With PET-MAD-S 1.6 (machine-learned potential), we obtain for orthorhombic magnesium cadmium zinc oxide (MgCdZnO₃) (Imm2, #44) a shear modulus (Hill average) of 30.40 GPa, a Young's modulus (Hill average) of 84.31 GPa, a Poisson's ratio (Hill average) of 0.387, a longitudinal speed of sound in a polycrystal of 5.590 km/s, a transverse speed of sound in a polycrystal of 2.403 km/s and an elastic Debye temperature of 342.5 K.